DFT results

| crystal | space group | system | theory | remark | result |
|---|---|---|---|---|---|
| La₄Se₃SO₄ | Cm | - | vdW-DF2 | doubtful: it includes the strain energy of another functional's geometry | formation energy -2.79 eV per atom |
| Hg₄SSeTe₂ | I-42m | neutral Hg on the S site (Hg_S), 32-atom cell | DFT-HSE06 | - | calculated widest gap near the Fermi level 0.403 eV; calculated gap between filled and empty levels 0.000 eV |
| RuCuAl₆ | P2/m | neutral Cu on the Ru site (Cu_Ru), 32-atom cell, from the pure elements | N12 | - | formation energy 1.01 eV |
| ThIrBi | - | (110)-oriented film, about 7 Å thick, with La for the outermost Th | DFT-HSE06 | - | calculated band gap 0.00 eV |
| Cs₂KRbTe₄Se₂ | Cm | - | DFT-r2SCAN | - | mean electron effective mass 0.46 electron masses |
| BaAg₂GeS₄ (0 0 1) | I222 | 4.0 Å film | DFT-PBEsol | - | surface energy 0.39 J/m² |
| Zn₂PBr | P-4m2 | neutral Br vacancy (V_Br), 32-atom cell, from the pure elements | MACE-MPA-0 (machine-learned potential) | - | formation energy 2.50 eV |
| D022 TaNi₃ (1 0 0) | - | 5.4 Å film | DFT-r2SCAN | - | surface energy 3.03 J/m² |
| HgGaTeI | P3m1 | sheet, 2 layers | optB88-vdW | - | hole mass (harmonic mean over directions) 3.294 m_e |
| TiCl₃ | C2/c | two-dimensional crystal, 2 layers | rVV10 | - | density of states within about 0.2 eV of the Fermi level 0.329 states/eV per atom; spin polarisation near the Fermi level 99.76 %; largest spin moment on one atom 0.803 μB |
| LiFePb₂O₆ | R3 | neutral Pb on the Fe site (Pb_Fe), 40-atom cell | DFT-HSE06 | - | density of states within about 0.4 eV of the Fermi level 0.056 states/eV per atom; spin polarisation near the Fermi level -6.08 %; net spin moment of the cell 2.953 μB; largest spin moment on one atom 0.989 μB |
| Mn₄FePtNi₄ | P4/m | - | DFT-r2SCAN | - | volume 12.7 Å³ per atom |
| CsHgFCl₂ (0 1 0) | P2₁/m | 4.5 Å film | MS-B86bl | doubtful: it includes the strain energy of another functional's geometry | surface energy -0.02 J/m² |
| GeAs2Te4 | R-3m | sheet, 1 layer | DFT (LDA) | - | ionization potential 4.87 eV |
| Sc4FeAl3 | P4/mmm | - | SCAN+rVV10 | - | density of states within about 0.2 eV of the Fermi level 0.298 states/eV per atom |
| Li₂CaI₄ (1 1 0) | C2/m | 8.6 Å film | LAK | doubtful: it includes the strain energy of another functional's geometry | surface energy 0.23 J/m² |
| Cr₄InAlC₂ (11-20) | P-6m2 | 5.7 Å film | DFT-r2SCAN | - | calculated band gap 0.00 eV |
| RbTlIn₂I₂Cl₂ | P2/m | - | DFT-HSE06 | - | calculated band gap 2.78 eV |
| ZnCd₅Se₃Te₃ | Pm | - | DFT-PBEsol | - | mean distance from Te to its 4 nearest neighbours 2.761 Å |
| BaLaTi₂O₅ | P4/mmm | - | DFT-r2SCAN | - | density of states within about 0.4 eV of the Fermi level 0.358 states/eV per atom |
| beta′-Mg₉Si₅ | - | Mn replacing Mg (Mn_Mg) (4-fold site), 1 in 18 | SevenNet-l3i5 (machine-learned potential) | - | substitution energy 0.42 eV |
| In₆GaPAs₆ | Imm2 | neutral As vacancy (V_As) (site 1 of 6), 28-atom cell, from the pure elements | TM | doubtful: it includes the strain energy of another functional's geometry | formation energy 2.33 eV |
| CdHg₂ZnTe₄ | P-4m2 | - | vdW-DF2 | - | calculated gap between filled and empty levels 0.000 eV |
| AcCuTeO6 | P312 | - | DFT-HSE06 | - | calculated band gap 2.60 eV |